an O vacancy with 2 N in place of 2 O beside it near the interface of amorphous Al2O3 on amorphous InGaZnO4 (0.4 Å into the a-Al2O3 from interface 2) was studied in HISS (remark: one site in one model; involves a charge at which two N have bonded as N2 or its anion; includes a wider rearrangement of the stack; an unsure charge correction; the same calculation in HSE06 missed its lab check), where its +6/+5 trap level above the valence band edge of amorphous InGaZnO4 equals 2.46 eV and its +5/+3 trap level above the valence band edge of amorphous InGaZnO4 equals 2.53 eV. Within r2SCAN, an O vacancy with added N near the interface of amorphous SiO2 on amorphous InGaZnO4 (6.3 Å into the amorphous InGaZnO4 from interface 2) (remark: one site in one model; the glass itself may hold the carrier; includes a wider rearrangement of the stack; the same calculation in HSE06 missed its lab check) is found to have a +2/-1 trap level above the valence band edge of amorphous InGaZnO4 of 1.34 eV.